Calculated properties

With r2SCAN+U, we obtain for NaCo(HCO2)3 [C2] an average Bader volume per Na atom of 8.0 Å3, an average Bader volume per Co atom of 9.6 Å3, an average Bader volume per H atom of 7.8 Å3, an average Bader volume per C atom of 6.5 Å3 and an average Bader volume per O atom of 16.3 Å3.
With r2SCAN, we obtain for U4Tc7Si6 [Im-3m] an average Bader volume per U atom of 18.2 Å3, an average Bader volume per Tc atom of 16.2 Å3 and an average Bader volume per Si atom of 14.9 Å3.
With r2SCAN, we obtain for Mg5NiAg [P4/mmm] an average Bader volume per Mg atom of 8.1 Å3, an average Bader volume per Ni atom of 49.5 Å3 and an average Bader volume per Ag atom of 44.9 Å3.
Calculations on Sr3CuNb2O9 [C2/m] with r2SCAN+U yield an average Bader volume per Sr atom of 16.4 Å3, an average Bader volume per Cu atom of 8.6 Å3, an average Bader volume per Nb atom of 8.7 Å3 and an average Bader volume per O atom of 13.2 Å3.
With r2SCAN, we obtain for Ca4PdAu3 [Pmm2] an average Bader volume per Ca atom of 14.7 Å3, an average Bader volume per Pd atom of 33.4 Å3 and an average Bader volume per Au atom of 35.3 Å3.
Calculations on BaMg10Al2 [Fmmm] with r2SCAN yield an average Bader volume per Ba atom of 30.1 Å3, an average Bader volume per Mg atom of 15.6 Å3 and an average Bader volume per Al atom of 44.9 Å3.
Calculations on Sr2Zn5Si3 [P4mm] with r2SCAN yield an average Bader volume per Sr atom of 18.1 Å3, an average Bader volume per Zn atom of 17.3 Å3 and an average Bader volume per Si atom of 22.7 Å3.
Calculations on RhPt3Sn4 [P2/m] with r2SCAN yield an average Bader volume per Rh atom of 19.2 Å3, an average Bader volume per Pt atom of 22.3 Å3 and an average Bader volume per Sn atom of 18.4 Å3.